4H-SiC (P63mc), Cl on C's site, 4H polytype, hexagonal (h) C site, charge +3, no free-carrier scattering, 1e20 defects/cm³, averaged over directions by PBEsol (partly with r2SCAN force constants) + T-matrix and Boltzmann transport (remark: the same calculation in r2SCAN missed its lab check on dopants that give free carriers; the defect's scattering is probably a little low; from a small supercell, whose images affect the defect strongly) → reduction in lattice thermal conductivity at 300 K 50 %, increase in thermal resistivity at 300 K 2.3 m K/kW
cubic BAs (F-43m), Si on As's site, charge -1, no free-carrier scattering, 1e20 defects/cm³ by HSE06 (partly with r2SCAN force constants) + T-matrix and Boltzmann transport (remark: the same calculation in r2SCAN missed its lab check on dopants that give free carriers) → reduction in lattice thermal conductivity at 300 K 83 %, increase in thermal resistivity at 300 K 3.0 m K/kW